Q: What does DD-RSH-CAM give for a Mn_i center in luzonite-type Ga3AlAs4 (an ordered alloy)?
A: The nearest-neighbour Mn–As distance, charge state +2 is 2.54 Å, the nearest-neighbour Mn–As distance, charge state +1 is 2.53 Å and the nearest-neighbour Mn–As distance, charge state 0 is 2.54 Å.

Q: What does DD-RSH-CAM give for a Mn_Al center in Al4Sb3As (space group P-43m) (an ordered alloy)?
A: The nearest-neighbour Mn–As distance, charge state 0 is 2.55 Å, the displacement of Mn from the lattice site in charge state 0 is 0.16 Å, the nearest-neighbour Mn–As distance, charge state -1 is 2.58 Å and the displacement of Mn from the lattice site in charge state -1 is 0.10 Å.